DFT results

amorphous InGaZnO4 (cooled at 270 K/ps), Ga atom (bonded to 4 O; to 5 O without the defect; 2.70 Å from the defect) at interstitial H (charge +1; as a hydroxyl; nearest metals Zn at 2.3 Å, Zn at 2.6 Å, In at 2.7 Å, Ga at 2.7 Å and Zn at 2.7 Å) by r²SCAN (remark: not checked against measurements; a learned potential made the glass; without the cell's charged background, about 0.2 eV higher per unit of positive charge; with the core hole its sign may differ) => Ga 1s binding energy shift in the initial-state approximation, relative to the Ga mean in the pristine film -0.25 eV, Ga 1s binding energy shift without final-state effects, relative to the same atom in the absence of the defect 0.09 eV
amorphous oxide of Ga and Zn in the atomic ratio 2:1, Ga atom (bonded to 5 O; 3.29 Å from the defect) at an O vacancy holding one H (charge -1; as H on metal; the missing O was bonded to 2 Ga and 1 Zn; nearest metals Ga at 1.7 Å, Zn at 2.0 Å, Ga at 2.5 Å, Zn at 3.0 Å and Ga at 3.1 Å) by r²SCAN (remark: not checked against measurements; a learned potential made the glass; metals trap two of the electrons; without the cell's charged background, about 0.2 eV higher per unit of positive charge; with the core hole its sign may differ) => Ga 1s binding energy shift in the initial-state approximation, relative to the Ga mean in the pristine film -0.11 eV, Ga 1s binding energy shift without final-state effects, relative to the same atom in the absence of the defect -0.21 eV
amorphous oxide of In and Ga in the atomic ratio 1:5, Ga atom (bonded to 5 O; 3.79 Å from the defect) at interstitial H (charge -1; as a hydroxyl; nearest metals Ga at 2.6 Å, Ga at 2.6 Å, Ga at 2.8 Å, Ga at 2.8 Å and In at 3.0 Å) by r²SCAN (remark: not checked against measurements; a learned potential made the glass; the structure isn't a minimum in HSE06; metals trap two of the electrons, and in HSE06 such forms are almost never as stable as charge +1; includes a lasting rearrangement of the glass; without the cell's charged background, about 0.2 eV higher per unit of positive charge; with the core hole its sign may differ) => Ga 1s binding energy shift in the initial-state approximation, relative to the Ga mean in the pristine film -0.20 eV, Ga 1s binding energy shift without final-state effects, relative to the same atom in the absence of the defect 0.13 eV
amorphous oxide of Ga and Zn in the atomic ratio 1:1, Ga atom (bonded to 4 O; 3.72 Å from the defect) at an O vacancy (charge +2; the missing O was bonded to 2 Ga and 1 Zn; nearest metals Ga at 2.0 Å, Ga at 2.4 Å, Zn at 2.7 Å, Ga at 3.5 Å and Ga at 3.7 Å) by r²SCAN (remark: not checked against measurements; a learned potential made the glass; without the cell's charged background, about 0.2 eV higher per unit of positive charge; with the core hole its sign may differ) => Ga 1s binding energy shift in the initial-state approximation, relative to the Ga mean in the pristine film 0.38 eV, Ga 1s binding energy shift without final-state effects, relative to the same atom in the absence of the defect 0.28 eV
amorphous oxide of In and Ga in the atomic ratio 1:2, Ga atom (bonded to 4 O; 3.09 Å from the defect) at interstitial H (charge +1; as a hydroxyl; nearest metals Ga at 2.4 Å, In at 2.6 Å, Ga at 3.1 Å, Ga at 3.2 Å and In at 3.2 Å) by r²SCAN (remark: not checked against measurements; a learned potential made the glass; includes a lasting rearrangement of the glass; without the cell's charged background, about 0.2 eV higher per unit of positive charge; with the core hole its sign may differ) => Ga 1s binding energy shift in the initial-state approximation, relative to the Ga mean in the pristine film -0.09 eV, Ga 1s binding energy shift without final-state effects, relative to the same atom in the absence of the defect 0.09 eV